Calculated properties

We ran OFR2 on BaSrPtGe (R3m, rhombohedral) and found that its volume is 35.1 Å^3/atom.

When Ba4InGa5Si2 (Imm2, orthorhombic) is calculated with r²SCAN, the volume is 28.9 Å^3/atom.

When Zn9Li (P4/mmm, tetragonal) is calculated with GGA-PBEsol, the calculated band gap is 0.00 eV.

We ran G0W0+BSE on Ba2InO3Br (P4/nmm, tetragonal) (under biaxial strain of +2% in the (001) plane) and found that its n(589 nm) with excitonic effects is 2.089.

When TaTiB4 (Pmmm) (1 + 1 superlattice) is calculated with r²SCAN, the calculated density is 8.545 g/cc, the average nearest-neighbour interatomic distance is 1.967 angstrom, the unit-cell edge length a is 3.062 angstrom, the length of lattice vector b is 3.254 angstrom, the unit-cell edge length c is 5.305 angstrom and the Ti–neighbour distance averaged over the 12 closest atoms is 2.394 angstrom.

We ran r²SCAN on La2GeMoO8 (I-4, tetragonal) (under biaxial strain of +0.8% in the (001) plane) and found that its volume is 13.8 Å^3/atom.

We ran CHGNet 0.3.0 (machine-learned potential) on BaCoCu2O4 (P4/mmm, tetragonal) and found that its G_VRH is 24.10 GPa, its Young's modulus E in the Hill approximation is 64.11 GPa, its C11 is 189.0 GPa, its C12 is 91.87 GPa, its C13 is 28.43 GPa and its C33 is 48.33 GPa.

When LuHgOS (Cmme) is calculated with GGA-PBEsol, the average DOS within approximately ±0.2 eV of the Fermi level is 0.640 states/eV per atom.

We ran PBEsol+D3(BJ) on ordered In0.25Ga0.75N (R3m, rhombohedral) (remark: doubtful: it includes the strain energy of another functional's geometry) and found that its enthalpy of formation is -0.48 eV atom⁻¹.

When CsRbHOF (Cm, monoclinic) is calculated with HSE, the calculated direct band gap is 5.142 eV.

We ran HSE on Sc2InAl2GaN6 (Pm) and found that its enthalpy of formation is -1.00 eV atom⁻¹.

We ran mBJ on K2SnHfTe3Se (Pm, monoclinic) and found that its harmonic mean of the directional hole effective masses is 0.336 m₀.

When Ge4SnSSe4 (R3m, rhombohedral) (uniaxially strained by +0.75% along [1-100]) is calculated with GGA-PBEsol, the volume is 22.3 Å^3/atom.

We ran MACE-MPA-0 (machine-learned potential) on ZrTa2W3 (P2/m, monoclinic) and found that its enthalpy of formation is 0.04 eV atom⁻¹.

When Ga3BN2P2 (P-4m2, tetragonal) is calculated with PET-OMAD-S (machine-learned potential) (remark: without LO-TO splitting), the highest optical phonon frequency at Γ is 703 1/cm.

When BaHfP2 (R-3m) is calculated with PET-OMat-S (machine-learned potential), the min. optical phonon freq. at Γ (imag. as negative) is 81.51 1/cm.